Calculated properties

Within PBE, HfO6PbTi2 [P4/mmm, #123] is found to have a theoretical density of 8.154 g cm⁻³, a mean nearest-neighbour distance of 2.095 Å, a length of lattice vector a of 3.793 Å, a c of 8.175 Å and a mean Pb-site bond distance (CN = 12) of 3.041 Å.

Within r2SCAN, CuAl [R-3m] is found to have a C13 of 67.32 GPa, a C33 of 288.1 GPa, a C44 of 53.41 GPa, a ν (Hill average) of 0.323, a longitudinal wave speed cL in a polycrystal of 5.803 km s⁻¹ and an isotropic aggregate VS of 2.966 km s⁻¹.

Within PBEsol, LiRuIn2 [Fm-3m] is found to have an average DOS within approximately ±0.2 eV of the Fermi level of 0.493 states/eV per atom and a Fermi velocity averaged over the Fermi surface of 6.457 10⁵ m/s.

Within PBE, BaCaO6Ti2 [P4/mmm, #123] (at 12 GPa) is found to have a me* of 0.56 mₑ.

alpha-quartz O2Si [P3221, #154] (-0.5% biaxial strain in the (0001) plane) was studied in r2SCAN, where its (0001) out-of-plane strain equals 0.139 %.

NbS8Ta [P422, #89] was studied in r2SCAN, where its average DOS within approximately ±0.2 eV of the Fermi level equals 0.209 states/eV per atom.

Within WC, AlN2Sc [P4/mmm, #123] (-1% biaxial strain in the (001) plane) is found to have an E_strain of 3.093 meV/atom and an avg. in-plane stress (+ = tension) of -4.904 GPa.

MgS2Se2Zn3 [P3m1, #156] (-2.25% uniaxial strain along [0001], other dimensions held) was studied in PBE, where its E_strain equals 4.052 meV/atom and its uniaxial stress (tension positive) equals -2.587 GPa.

Within rev-vdW-DF2, CdMgO4Zn2 [P4mm, #99] is found to have a theoretical density of 5.906 g cm⁻³, a mean nearest-neighbour distance of 2.063 Å, a length of lattice vector a of 3.925 Å, a c of 6.050 Å and a mean Zn-site bond distance (CN = 4) of 1.969 Å.

AsGa4Sb3 [Amm2, #38] (on the lattice of In4AsSb3) was studied in r2SCAN, where its mean nearest-neighbour distance equals 2.736 Å and its mean Ga-site bond distance (CN = 4) equals 2.793 Å.

Sc2Ge2Te5 [P-3m1] (+0.75% biaxial strain in the (0001) plane) was studied in LDA, where its E_strain equals 0.895 meV/atom and its avg. in-plane stress (+ = tension) equals 0.701 GPa.

PbMgSSe [Pmm2] was studied in PBEsol, where its me* equals 0.43 mₑ.